crystal  system  theory  remark  valence band maximum relative to that of the wurtzite film, aligned at the anions [eV]  bottom of the conduction band relative to that in the wurtzite film after aligning at the anion sites [eV]
layered hexagonal (held flat) GaN with In on 16.7% of the cation sites  clamped to the wurtzite phase's (0001) plane at +1% biaxial strain, one quasi-random Ga40In8N48 cell  HSE06 on r²SCAN+rVV10 geometries  not checked against measurements  0.14  0.23
AlN in the flat-layer P6_3/mmc-type hexagonal structure (planarity imposed), with Ca on 8.33% and Zr on 8.33% of cation sites  clamped to the wurtzite phase's (0001) plane at -2% biaxial strain, one quasi-random Al40Ca4Zr4N48 cell  HSE06 on r²SCAN+rVV10 geometries  not checked against measurements  0.76  0.22